DFT results

Formula  Space group  System  Theory  Remark  Result
Pb₇Ge₅O₁₆  Pm  -  r2SCAN meta-GGA  -  crystal density 7.204 g/cc; average nearest-neighbour interatomic distance 2.033 angstrom; a-axis length 8.505 angstrom; b 6.453 angstrom; c-axis lattice parameter 8.692 angstrom; lattice parameter β (conventional cell) 90.15 degrees
HfSn₄S₉Se  Cm  -  rVV10  -  electron effective mass m* 0.68 m_0
Zr₃S₂Se₄  C2/m  free-standing 2D crystal, 2 layers  HSE06+D3(BJ)  -  electron affinity χ 5.1 eV
TaMn₂Ge  P4/mmm  substitutional Pb impurity at the Ta site, 1 in 8  DFT (PBEsol)  doubtful: the average over energy may be far from the value at the Fermi level itself, and can even change the other way  spin polarization near the Fermi level -51.31 %
Ni₅Sn  Cmmm  -  MACE-MPA-0 (machine-learned potential)  -  cell volume per atom 12 Å^3/atom
Li₂TiN₂(112̄0) surface  P3̄m1  6.1 Å film  HSE06 hybrid DFT  -  electron affinity χ 1.6 eV
LaMo₁₁Ir₄  P1  middle pair  DFT (PBEsol)  doubtful: the cells may differ in a second way, such as a distortion that only some of them made, so their differences needn't come from the stated change  N(E) within ~0.4 eV of EF 1.007 states/eV per atom; defect–defect interaction energy (negative if attractive) -1.281 eV
HfPt3S8  C2/m  sheet, 2 layers  HISS  -  computed Eg 2.3 eV